When Zn2SeS (No. 156) (4/4 SL) is calculated with HSE06@PBE, the calculated band-gap energy is 2.48 eV.
We ran PBE+D3(BJ) on NbWS2Te2 (No. 156) and found that its atomic volume is 21.2 Å3/atom.
When K2PtSeS (No. 47) (1/1 SL) is calculated with DFT (PBE), the electron effective mass is 0.55 m₀.
We ran MACE-MPA-0 (machine-learned potential) on HfTiMo2CN3 (No. 156) (2/2 SL) and found that its atomic volume is 10.7 Å3/atom.
When Na2Mg2SbAs (Pmma) (1 + 1 superlattice) is calculated with DFT (PBE), the calculated band-gap energy is 1.06 eV.
We ran PBE+D3(BJ) on a two-dimensional crystal of HfSeTe and found that its ΔH_f is -0.95 eV atom⁻¹.
When wurtzite indium(III) antimonide is calculated with PBEsol0, the calculated band-gap energy is 0.62 eV. When InSb (F-43m) is measured, the band gap is 0.17 eV (298 K).
When the Mn-Fe-Co compound MnFe2Co (No. 187) is calculated with PET-OMat-S (machine-learned potential), the shear modulus (VRH average) is 127.2 GPa, the Hill-averaged Young's modulus is 314.3 GPa, the elastic constant C11 is 368.1 GPa, the elastic constant C12 is 98.85 GPa, the elastic constant C13 is 106.7 GPa and the elastic constant C33 is 427.7 GPa.
When In2GaAlAs2P2 (No. 25) (2/2 SL) is calculated with PBE+D3, the electron effective mass is 0.08 m₀.
We ran DFT (PBEsol) on a two-dimensional crystal of stannic oxide (2L, θ = 180°, O atop O) and found that its electron affinity χ is 5.99 eV.
When Hf5Nb (Cm) is calculated with DFT (PBE), the mean nearest-neighbour (NN) distance of hafnium for a coordination number of 12 is 3.142 Å.
We ran DFT (r2SCAN) on BaNi2AsP (No. 65) (1/1 SL) and found that its D(E) averaged from about 0.4 eV below to about 0.4 eV above E_F is 0.637 states/eV per atom.